Formula  Symmetry  Case  Method  Remark  Result
amorphous In-Zn oxide (In:Zn = 5:1)  -  O atom (neighbours In at 2.06 Å (which has 6 O), In at 2.09 Å (5 O), In at 2.11 Å (6 O); 2.67 Å from the defect) at an O vacancy with one H 3.7 Å away (charge -1; as H on metal; the missing O was bonded to 3 In; the metals nearest to the vacant site are In at 1.9 Å, In at 2.0 Å, In at 2.4 Å, In at 2.7 Å and Zn at 4.0 Å)  LAK on r²SCAN geometries  such values missed their lab check; a learned potential made the glass; the structure isn't a minimum in HSE06; it may ionize in a larger cell; metals trap two of the electrons, and in HSE06 such forms are almost never as stable as charge +1  ¹⁷O quadrupolar coupling constant C_Q 3.47 MHz; ηQ 0.64
reaction Ru(EtCp)2* → Ru(cyclo[C(CH2CH2)CHCHCHCH])(EtCp)* + H* on Ru(10-11)  -  -  harmonic transition-state theory on r²SCAN+rVV10//rev-vdW-DF2  the same calculation in rev-vdW-DF2 missed its lab check on barriers; an adsorbate's ring lies on the surface, and has nearly left its metal  log10 of the reverse rate constant in s⁻¹ at 300 °C, per site at unit coverages -17.9
Hf0.5Zr0.5O2, orthorhombic, space group Pbcn (No. 60)  -  εxx = εyy = +3% referred to the polar phase's (101) plane, this phase's own lowest-energy orientation, one SQS realization, Hf16Zr16O64  r²SCAN+rVV10  not checked against measurements  energy relative to the polar orthorhombic Pca2_1 film 24.3 meV per formula unit
AlAs  F-43m  B on Al's site at the As core of the 90° Shockley partial, Burgers vector 1/6⟨112⟩, line along ⟨110⟩, glide plane (111), core structure: glide set, with the double-period reconstruction, one defect per 16.1 Å of line  r²SCAN  not checked against measurements  Fermi level above the bulk VBM at which the defect at the core changes between charge states 0 and -3 1.01 eV
the reaction AlH(CH3)2* → Al(CH3)2* + H* on Al-terminated Al3Ti(110) precovered with 3.6 CH3CH(CH3)O per nm²  -  1.4 nm² cell  optB88-vdW//rev-vdW-DF2  the same calculation in rev-vdW-DF2 missed its lab check on clean surfaces' barriers; the layer rearranges into a higher form than its reference, and a lower one may exist; the barrier may be too low, as DFT didn't follow the whole path  Ea,app (from the gas-phase reactant) -0.03 eV
In-substituted perovskite BaTiO3 (1 In_Ti + 1 H_i per 8 f.u.)  -  lowest-energy configuration found, zero stress, space group P1, pseudocubic axes a ≤ b ≤ c, single-domain response at 0 K and constant strain  GGA-PBEsol  the same calculation in r2SCAN+rVV10 missed its lab check; functionals disagree over twofold along one direction; the cell is polar, so this may be a frozen ferroelectric's response  isotropic average of the static dielectric tensor 44.6; εs along a 65.1; static dielectric constant along b 41.9; static permittivity parallel to the c axis 26.8
hydroxylated monoclinic HfO2(-111), with 2.3 terminal OH and 2.3 bridging OH per nm²  -  Si atom (bonded to 2 H and N, and to 2 O of the surface) of intact adsorbed SiH3(NEt2), coverage 0.76 per nm²  r²SCAN ΔSCF on r²SCAN+rVV10 geometries  not checked against measurements  core-level Si 2p3/2 binding-energy shift (relative to Si bonded to 3 H and N in gaseous SiH3(NEt2)) -0.33 eV; initial-state part of the Si 2p3/2 shift (relative to Si bonded to 3 H and N in gaseous SiH3(NEt2)) 1.34 eV; final-state (screening) part of the Si 2p3/2 shift (relative to Si bonded to 3 H and N in gaseous SiH3(NEt2)) -1.67 eV
intermediate in the aqueous cleavage of the Si-O bond of Si(OH)3-OH by water (helped by NH4⁺)  -  3 further explicit waters, etchant at 1 mol/L, associative path; at this point: adduct  B3LYP-D4/C-PCM  -  internuclear distance of the scissile Si–O bond to the leaving group 1.822 Å
4H-SiC  -  Si–Mg defect pair (Si_C–Mg_Si), on the hexagonal site of Si and the quasi-cubic site of C, magnetic moment 1 μB at charge +1 and 0 μB at charge 0, metastable configuration at charge 0  r²SCAN + one-dimensional multiphonon theory with HSE06 coupling  it has rearranged away from the named sites; one charge is never the lowest (negative U); near or past the s-wave limit, so it only shows fast capture; depends on where the coupling is taken; such values missed their lab check badly, and real capture can be far faster  hole capture cross-section σp at 300 K via direct multiphonon emission, defect charge q = 0 before capture 9.1e-14 cm²
HfZrO4  Pc  Ta–Si defect pair (Ta_Hf–Si_Hf), polar orthorhombic phase, Hf and Zr in alternate (001) planes, charge +1, C1 symmetry, local vibrational mode: the 2nd highest of 3, mostly of atoms other than the defect's Si  r²SCAN  its lab check passed, but had no case like this  harmonic vibrational frequency 879 cm⁻¹; harmonic frequency with the defect's ²⁸Si replaced by ³⁰Si 877 cm⁻¹; harmonic LVM frequency with one ¹⁶O located 1.67 Å from the defect Si replaced by ¹⁸O 850 cm⁻¹
Co(CH2CHCH2)(CO)3* → Co(CO)3* + CH2CHCH2* on the (100) face of CoSi, Co/Si-terminated, with 5.1 I nm⁻² preadsorbed  -  periodic surface cell of 1.56 square nanometres  RPBE//rev-vdW-DF2  it binds differently on the clean surface  transition-state destabilisation relative to the clean surface, both energies referenced to the gas (positive = less stable) 2.05 eV
β-Ga2O3  C2/m  vacancy–In defect pair (Va_O–In_Ga), charge +1, spin 1/2, on the Ga site with 4 O at a mean 1.84 Å and the O site with 3 Ga at a mean 1.91 Å, about Cs symmetry, nucleus: O with 4 Ga at 1.92 to 2.08 Å, 3.99 Å from the atom with the most spin  r²SCAN on HSE06 geometries  this charge is never the stable one  spin density integrated over the atom's Voronoi cell 0.024 electrons
bixbyite In2O3  -  Mo–Ga defect pair (Mo_In–Ga_In), charge +1, spin 1, on the In site with 6 O at a mean 2.18 Å and the In site with 6 O at a mean 2.19 Å, about C1 symmetry, nucleus: Ga with 6 O at 2.00 to 2.24 Å, part of the defect, 3.35 Å from the atom with the most spin  DD-PBE0 on HSE06 geometries  -  nuclear quadrupole coupling constant (NQCC) of gallium-69 18.4 MHz; spin density integrated over the atom's Voronoi cell 0.010 electrons
SiH2I2(ads) → SiHI2(ads) + H(ads) on Si-terminated IrSi(011), axes b < a < c, at an F precoverage of 5.1 nm⁻²  -  periodic surface cell of 1.57 square nanometres  harmonic transition-state theory on rev-vdW-DF2  this method missed its lab check on clean surfaces' barriers; any barrier to entering the layer is left out; the saddle is mainly another motion than the bond's breaking  base-10 logarithm of the reaction probability per incident gas molecule at 300 °C, if not blocked by the layer 0.0
AlCl2(H2O)–NH2 + H2O (aqueous Al–N cleavage, AlN cluster model)  -  pure-water hydrolysis, 3 explicit water molecules added  PBE0-D3(BJ)/SMD//B3LYP-D4  this method missed its lab check; includes the metal's uptake of water; the metal may hold too few waters  relative Gibbs energy of the pre-reactive complex (25 °C, separated reactants as zero) 2.8 kJ mol⁻¹; Gibbs free energy of activation for Al–N bond cleavage at 25 °C relative to the separated reactants 32.2 kJ mol⁻¹; Gibbs free energy of the product complex relative to the separated reactants at 25 °C -22.4 kJ mol⁻¹
pristine Cu(111) after an uptake of 18.2 H atoms nm⁻²  -  recoil ejection of CuH from the surface, CuH kicked as a unit along the outward surface normal, shared ligands included, bound by 9 Cu-Cu, 2 Cu-H and 2 H-Cu bonds, Cu 0.85 Å below the topmost atom, 0.66 nm² supercell, T = 0 K  PBEsol on r²SCAN geometries  the same calculation in r2SCAN missed its lab check on differences between elements' cohesive energies  single-point removal energy of neutral CuH with no geometry optimization 5.10 eV
(0001)-oriented α-Al2O3 with a hydroxylated surface (15.3 bridging OH sites/nm²)  -  band of the O-H stretch of weakly hydrogen-bonded OH bonded to two Al (3 modes per cell) at the reacting site after the step O-H* + HfBr4 → O-HfBr3* + HBr, slab model with a cell area of 1.4 nm²  GGA-PBEsol  not checked against measurements; the product may have lower forms  absolute IR intensity A per cell (E-field perpendicular to the surface) 380 km/mol
P on Si's site near the interface of HfO2/SiO2 on Si(001)  -  interface 1 (SiO2 on the upper Si(001) face), 2.1 Å into the Si  r²SCAN  one site in one model; one charge is only metastable; includes a wider rearrangement of the stack; the same calculation in HSE06 missed its lab check  thermodynamic transition level ε(0/-1) relative to the Si valence band maximum 0.94 eV
amorphous oxide with a metal composition of In:Ga:Zn = 1:1:2  -  O atom (bonded to 1 Ga and 3 Zn; 3.02 Å from the defect) at an O vacancy (charge 0; the missing O was bonded to 2 Ga and 1 Zn; nearest metals Zn at 1.5 Å, Ga at 1.8 Å, Ga at 2.1 Å, Zn at 3.1 Å and Zn at 3.3 Å)  r²SCAN  not checked against measurements; a learned potential made the glass; includes a lasting rearrangement of the glass; with the core hole its sign may differ  initial-state O 1s core-level binding energy shift relative to the O average in the defect-free film 0.23 eV; initial-state chemical shift of the O 1s XPS binding energy from the same atom's defect-free value 0.08 eV
2×1-reconstructed clean Si(001)  -  reaction SiH2Cl2(g) → SiHCl2* + H* (dissociative adsorption) at neighbouring atoms of two dimers in one row (bare Si and bare Si), 2.36 nm² simulation cell  transition-state theory on r²SCAN+rVV10  this method missed its lab check on barriers; the path was followed in a higher electronic state  common logarithm of the rate constant in s⁻¹ for the adsorbed reactant to cross the barrier at 800 °C 10.3; common logarithm of the rate constant in s⁻¹ for the adsorbed reactant to cross the barrier at 1000 °C 10.5
reaction of adsorbed Al(N(CH3)2)2 with adsorbed CuI to Al(N(CH3)2)2I* + Cu* on η2 phase CuAl(001), Al/Cu-terminated, axes b < c < a  -  -  harmonic transition-state theory on rev-vdW-DF2  this method missed its lab check on barriers  log10 of the forward reaction rate per site in s⁻¹ at unit coverages and 200 °C 4.0; log10 of the forward reaction rate per site in s⁻¹ at unit coverages and 300 °C 5.5; log10 of the forward reaction rate per site in s⁻¹ at unit coverages and 400 °C 6.5; log10 of the reverse rate constant in s⁻¹ at 300 °C, per site at unit coverages 9.0
bare (110) face of GaAs  -  W atom (bonded to 6 F, and to As of the surface) of intact adsorbed WF6, areal coverage of 0.74 per square nanometer  r²SCAN on r²SCAN+rVV10 geometries  less sure, as electrons probably drifted into a level that the hole pulls down  atoms-in-molecules (AIM) charge on W with the core vacancy present and its charge counted 2.85 e; ΔN_Bader of the adsorbate (core-hole state minus ground state, overestimates charge transfer) 0.88
ZrSiO4  I41/amd  P on Si's site next to a vacancy of Zr, charge -3, atom: O with 1 P at 1.50 Å and 1 Zr at 2.10 Å, 1.5 Å from the defect  HSE06 ΔSCF on r²SCAN geometries  such values missed their lab check  O 1s core-level shift relative to the perfect crystal -0.56 eV
diffusion of the Ti self-interstitial along the coincidence interface of C54 TiSi2(001) with Ru(0001)  -  matched at 1:3 surface cells, rotated by 29.9°, Ru strained by 2% and 1.4%, with a the shortest axis and c the longest  GGA-PBEsol  the same calculation in r2SCAN missed its lab check; an idealized interface; metastable, as the host can rebuild around the defect; the defect's lowest form includes an antisite, and might come apart  defect segregation energy, E_seg, from the TiSi2 bulk to the boundary (negative for attraction) -0.28 eV